Computed values

ordered Ba$_{0.5}$Ca$_{0.5}$AgAs [#164] by r2SCAN+rVV10 => highest phonon frequency 216 cm-1, highest longitudinal phonon frequency at gamma 216 cm-1, mean phonon frequency 117 cm-1, Debye temperature of the mean phonon frequency 225 K, widest phonon gap 0 cm-1, zero point energy 21.8 meV/atom